Computed values

HSE06 gives the (110) surface of ZrAg<sub>5</sub> (C2/m) (t<sub>film</sub> = 11.0 Å) a work function φ of 4.06 eV. PBEsol gives a neutral Te vacancy in a sheet of HfZrS2Te2 (36-atom cell) (remark: doubtful) a work function φ of 4.92 eV. SOGGA gives a tin-on-thallium substitution in YPdTl (P31m) (substitution level 1/9) an average DOS within approximately ±0.4 eV of the Fermi level of 0.599 states/eV per atom. r2SCAN predicts that the (100) surface of Fe<sub>2</sub>MnGeN (I4/mcm) (t<sub>film</sub> = 7.7 Å) (remark: not the ground state; doubtful) has a specific surface energy of 1.09 J/m2. r2SCAN+SOC gives a neutral Se interstitial in TaSn2S4Se2 (C2/m) (27-atom cell, from the pure elements) (remark: doubtful: it includes the strain energy of another functional's geometry) an E<sub>form</sub> of 1.68 eV. r2SCAN predicts that Co<sub>3</sub>Ni<sub>3</sub>In<sub>2</sub> (Fmmm) has a calculated band gap of 0.00 eV. r2SCAN+rVV10 gives the (100) surface of ScMnRuSi<sub>2</sub> (I-4m2) (t<sub>film</sub> = 7.7 Å) a work function φ of 4.43 eV. r2SCAN gives the (100) surface of Ca<sub>2</sub>SnS<sub>4</sub> (Pbam) (t<sub>film</sub> = 17.6 Å) a specific surface energy of 0.91 J/m2.